Task: estimate the GGA-PBEsol result for WZr4 (space group I4/m, no. 87).
Answer: lowest optical phonon frequency at Γ (imaginary shown as negative) 93.46 cm⁻¹

Task: estimate the r²SCAN result for stannite-type CdCu2SiTe4 (under biaxial strain of +0.5% in the (001) plane).
Answer: strain energy 0.286 meV atom⁻¹ and mean in-plane stress σ∥ (positive = tensile) 0.323 GPa

Task: estimate the GGA-PBEsol result for AuMn3N (space group P-4m2, no. 115).
Answer: vt (polycrystal) 2.775 km s⁻¹ and elastic-constant Debye temperature TD 405.1 K

Task: estimate the PET-OMAD-S (machine-learned potential) result for CdZn4S3Te2 (space group R3m) (+0.75% biaxial strain in the (11-20) plane).
Answer: volume per atom 24 Å³/atom

Task: estimate the GGA-PBEsol result for As2B3InN2 (space group Amm2, no. 38) (remark: without LO-TO splitting).
Answer: maximum zone-center phonon frequency (no LO-TO splitting) 1311 cm⁻¹

Task: estimate the N12 result for FeLa3Sb (space group P4mm, no. 99).
Answer: lowest optical phonon frequency at Γ (imaginary shown as negative) 53.45 cm⁻¹

Task: estimate the HSE result for Hf2Ga (space group I4/mcm).
Answer: average DOS within approximately ±0.2 eV of the Fermi level 0.735 states/eV per atom

Q: What does GGA-PBEsol give for Mo2PSi (space group Pmn2_1, no. 31) (remark: without LO-TO splitting)?
A: The maximum zone-center phonon frequency (no LO-TO splitting) is 413 cm⁻¹.